First-principles data

ZrTaSi (001) surface (I4/mmm), 7.3 Å film
functional: GGA-PBEsol
surface energy: 1.91 J/m²

Y4NbN5 (I4), (100) surface, 11.2 Å film
functional: r²SCAN
surface energy: 1.66 J/m²